Simulation summary

RPBE on rescaled r2SCAN geometries gives a free-standing 0.8 nm thick (110) film of TiSi2 [Cmcm] (14 atomic layers, both faces Si-terminated and cut 0.40 Å above the next Si layer) a DOS at E$_{F}$ of 0.616 states/(eV atom). PBEsol + non-self-consistent spin-orbit coupling on rescaled r2SCAN geometries predicts that a free-standing 0.83 nm thick (110) film of HfSi2 [Cmcm] (14 atomic layers, both faces Si-terminated and cut 0.38 Å above the next Si layer) has a DOS at E$_{F}$ of 0.362 states/(eV atom). RPBE on rescaled r2SCAN geometries gives a free-standing 0.45 nm diameter [100] nanowire of PdSi [Pnma] (6 atoms per repeat, as Pd3Si3) (remark: partly reconstructed from the ideal cut) a broadened density of states at the Fermi level (E$_{F}$ in the band gap) of 0.0050 states/(eV atom). LDA on PBEsol geometries gives the amorphous phase of Ru$_{65}$Nb$_{35}$ (generated by melt quenching) (remark: a learned potential made the glass) a density of states at the Fermi energy N(E$_{F}$) of 0.92 states/(eV atom). GGA-PBEsol gives Ag randomly substituted for Co in CoSi$_{2}$ [Fm-3m, cubic] (5.8 defects per 100 lattice sites, i.e. 17% of the Co sublattice) a DOS at E$_{F}$ of 0.27 states/(eV atom). PBEsol on rescaled r2SCAN geometries gives a free-standing 1.07 nm thick (10-11) film of VSi2 [P6222] (23 atomic layers, both faces Si-terminated and cut 0.60 Å above the next Si layer) (remark: functionals differ widely on its moments) a DOS at E$_{F}$ of 0.692 states/(eV atom). RPBE on rescaled r2SCAN geometries predicts that a freestanding 1.26 nm (101) film of Ru$_{2}$Al$_{3}$ [I4/mmm, tetragonal] (21 atomic planes, both surfaces truncated at the Al plane 0.58 Å above the next Al plane) has a DOS at E$_{F}$ of 0.336 states/(eV atom). LDA on PBEsol geometries predicts that Zr randomly substituted for Al in NiAl [Pm-3m, cubic] (6.1 defects per 100 lattice sites, i.e. 12% of the Al sublattice) has a DOS at E$_{F}$ of 0.43 states/(eV atom). LDA on PBEsol geometries predicts that randomly placed Si atoms on Ca sites in CaSi2 [R-3m] (6.1 per 100 lattice sites, or 18% of the Ca sites) (remark: many defects may have changed form on relaxing; not fully relaxed) has a DOS at E$_{F}$ of 0.26 states/(eV atom). LDA on PBEsol geometries predicts that disorder due to antisite defects in Al$_{2}$Ti [Cmmm, orthorhombic] (long-range order parameter S = 0.74 (S = 1 fully ordered, S = 0 fully random), ferromagnetic starting moments) (remark: relaxed without spin) has a DOS at E$_{F}$ of 0.62 states/(eV atom) and an excess energy per atom over the defect-free crystal of 0.109 eV atom⁻¹. r2SCAN on PBEsol geometries gives Mg randomly substituted for Ru in Ru [P6$_{3}$/mmc, hexagonal] (N$_{defects}$/N$_{sites}$ = 3.1/100) a DOS at E$_{F}$ of 0.78 states/(eV atom). PBEsol on rescaled r2SCAN geometries predicts that a freestanding 0.85 nm (110) film of AuAl$_{2}$ [Fm-3m, cubic] (thickness of 4 atomic planes) has a DOS at E$_{F}$ of 0.429 states/(eV atom). PBEsol on rescaled r2SCAN geometries predicts that a freestanding 3.99 nm (110) film of Nb [Im-3m, cubic] (thickness of 17 atomic planes) (remark: a lower magnetic state may have been missed) has a DOS at E$_{F}$ of 1.41 states/(eV atom). r2SCAN on PBEsol geometries predicts that V randomly substituted for Rh in Rh [Fm-3m, cubic] (N$_{defects}$/N$_{sites}$ = 12.0/100) has a DOS at E$_{F}$ of 1.0 states/(eV atom). GGA-PBEsol predicts that F randomly substituted for Al in Al [Fm-3m, cubic] (N$_{defects}$/N$_{sites}$ = 2.9/100) (remark: many defects may have changed form on relaxing) has a DOS at E$_{F}$ of 0.40 states/(eV atom). PBEsol on rescaled r2SCAN geometries gives a freestanding 1.13 nm (101) film of Al$_{3}$Ti [I4/mmm, tetragonal] (D0₂₂ structure, 13 atomic layers, Al-terminated on both faces with the cut 0.87 Å above the next Al layer) a DOS at E$_{F}$ of 0.401 states/(eV atom).